* clean Ru(0001), Cl atom (in Cl4Mo; bonded to Mo, and to Ru of the surface; one of 2 alike) of the adsorbed product of the step MoCl5 → MoCl4* + Cl*, coverage 0.99 per nm²: RPBE ΔSCF on r2SCAN+rVV10 geometries (remark: not checked against measurements; the product may have lower forms) Cl 2p3/2 binding energy shift relative to Cl bonded to H in gas-phase HCl (work function of the adsorbate-free surface added) -3.94 eV
* clean Cu(111), Cl atom (bonded to 3 Cu of the surface; one of 2 alike) of reacted Cl2 (split into 2 × Cl (on Cu)), coverage 1.14 per nm²: PBEsol ΔSCF on r2SCAN+rVV10 geometries (remark: not checked against measurements; other products may be lower) shift in the chlorine 2p3/2 binding energy with respect to chlorine bonded to chlorine in gaseous Cl2, once the adsorbate-free surface's work function is added -4.62 eV
* non-crystalline Si3N4 functionalized with NH2 at 4.3 groups/nm² and NH at 4.3 groups/nm², Cl atom (bonded to Si) of intact adsorbed SiH2Cl2, coverage 0.86 per nm²: HSE06 ΔSCF on r2SCAN+rVV10 geometries (remark: not checked against measurements; one small patch, and a learned potential made the glass; the surface is metastable, as it has a lower form) Cl 2p3/2 core-electron binding energy shift (ΔCEBE) relative to Cl bound to Si in an isolated SiH2Cl2 molecule -2.70 eV
* clean RuAl(110) slab, Cl atom (bonded to Al and 2 Ru of the surface; one of 2 alike) of reacted WCl6 (split into Cl4W (on Al and Ru) and 2 × Cl (on Al and Ru)), coverage 1.00 per nm²: PBEsol ΔSCF on r2SCAN+rVV10 geometries (remark: not checked against measurements; other products may be lower) Cl 2p3/2 binding energy shift relative to Cl bonded to W in gas-phase WCl6 (work function of the adsorbate-free surface added) -1.99 eV